* beta-Ga₂O₃, O–Al defect pair (Oᵢ–Al_{Ga}), charge -1, spin 1/2, on the Ga site with 6 O at a mean 2.00 Å, about C1 symmetry, nucleus: O with 2 Ga at 1.99 to 2.00 Å and 2 O at 2.12 to 2.13 Å, part of the defect and with the most spin: HSE (remark: this charge is never the stable one) net p spin on the atom (in its PAW sphere) 0.611 electrons
* monoclinic HfO2 (P21/c), vacancy of O, charge +1, spin 1/2, on the O site with 3 Hf at a mean 2.08 Å, about C1 symmetry, nucleus: O with 4 Hf at 2.11 to 2.31 Å, 4.41 Å from the atom with the most spin: HSE net p spin on the atom (in its PAW sphere) 0.016 electrons
* baddeleyite (ZrO₂), Fe incorporated on the Zr sublattice, charge +2, spin 3, about C1 symmetry, nucleus: O with 1 Fe at 2.06 Å and 3 Zr at 2.12 to 2.24 Å, 2.06 Å from the atom with the most spin: HSE net p spin on the atom (in its PAW sphere) 0.096 electrons
* wurtzite GaN (#186), Ga antisite on the N site, charge -1, spin 1/2, about Cs symmetry, nucleus: N with 4 Ga at 1.92 to 1.96 Å, 3.28 Å from the atom with the most spin, mean of 4 alike: HSE net p spin on the atom (in its PAW sphere) 0.034 electrons
* sapphire (Al₂O₃), interstitial Al, charge +2, spin 1/2, about C3 symmetry, nucleus: O with 4 Al at 1.77 to 2.11 Å, 1.77 Å from the atom with the most spin, mean of 3 alike: HSE (remark: this charge is never the stable one) net p spin on the atom (in its PAW sphere) 0.009 electrons
* HfZrO₄ (#7), missing Hf atom, polar orthorhombic phase, Hf and Zr in alternate (001) planes, charge -1, spin 1/2, about C1 symmetry, nucleus: O with 1 O at 1.32 Å and 1 Zr at 2.42 Å, part of the defect and with the most spin: HSE (remark: the state is in doubt) net p spin on the atom (in its PAW sphere) 0.511 electrons
* quartz (SiO₂) (#154), H–As defect pair (Hᵢ–As_{Si}), charge +1, spin 1/2, about C1 symmetry, nucleus: O with 1 Si at 1.66 Å and 1 As at 1.73 Å, 1.73 Å from the atom with the most spin: HSE (remark: this charge is never the stable one) net p spin on the atom (in its PAW sphere) 0.181 electrons
* wurtzite AlN (#186), N–H defect pair (Nᵢ–Hᵢ), charge -1, spin 1/2, about Cs symmetry, nucleus: N with 4 Al at 1.82 to 2.00 Å, 2.34 Å from the atom with the most spin: HSE (remark: this charge is never the stable one) net p spin on the atom (in its PAW sphere) 0.076 electrons